Task: estimate the DFT-LDA result for MoSi2-type Au2Al (space group I4/mmm) (+1% biaxial strain in the (001) plane).
Answer: volume 16.0 Å³/atom

Task: estimate the MACE-MPA-0 (machine-learned potential) result for monoclinic Ta2Ti2CN3 (space group Pm).
Answer: volume 10.6 Å³/atom